DFT results

Al in place of Si at the interface of NiSi2(110) on Si(110), 0.8×10¹⁴ per cm² / DFT (r2SCAN) (remark: the reference site may not be converged; an idealized interface; this method failed its lab check) / segregation energy from bulk Si: -1.87 eV / E_seg (relative to bulk NiSi2): 0.02 eV